HSE06 ΔSCF run on SiO2 on (110) silicon, Si atom (bonded to 3 O at 1.62 to 1.64 Å and 1 Si at 2.41 Å; 1.2 Å from the defect's centre; 4.0 Å into the amorphous SiO2 from the interface) at an O vacancy (charge 0; 3.4 Å into the amorphous SiO2 from the interface) in a stack (remark: atoms' shifts narrowly missed their lab check; one small model of the interface; the frozen core made Si's shifts 12% too large in test molecules) finished: Si 2p BE shift vs. the same atom without the defect = -0.63 eV